Crystal & Symmetry & Case & Functional & Remark & Total reaction energy per atom removed [eV] \\
\hline
m-HfO$_2$($\bar{1}$11) fluorinated to 18.3 F per nm² & - & reaction Hf* + 4 F* + 4 Ga(NMe2)3(g) → Hf vacancy + Hf(NMe2)4(g) + 4 GaF(NMe2)2(g) at a top Hf atom (originally bonded to 6 F; already out on the surface, 6.3 Å from its lattice site), 1.31 nm² supercell with the surface rebuilt & r2SCAN+rVV10 & this method missed its lab check on which materials etch; the surface has many rebuilt forms, and lower ones may exist; the surface is metastable, as it has a lower form & 4.43 \\
α-AlF$_3$(01$\bar{1}$2) at its sixfold-coordinated site & - & reaction Al* + 3 F* + 2 SiCl4(g) → Al vacancy + AlFCl2(g) + 2 SiFCl3(g) at a top Al atom (originally bonded to 6 F), 1.92 nm² slab cell & rev-vdW-DF2//r2SCAN+rVV10 & r2SCAN+rVV10 missed its lab check on which materials etch & 4.33 \\
bulk InF3 & R-3c & etch reaction InF3(s) + CH3CN(g) → InF3(CH3CN)(g) & r2SCAN+rVV10 & - & 2.48 \\
fluorinated (110) surface of rutile SnO$_2$ bearing 9.3 F atoms per nm² & - & reaction Sn* + 4 F* + 2 pyridine(g) → Sn vacancy + SnF4(py)2(g) (py = pyridine) at a top Sn atom (originally bonded to 5 O and 1 F), 1.29 nm² slab cell & HSE06-D3(BJ)//r2SCAN+rVV10 & not checked against measurements; sensitive to the slab's thickness & 3.21 \\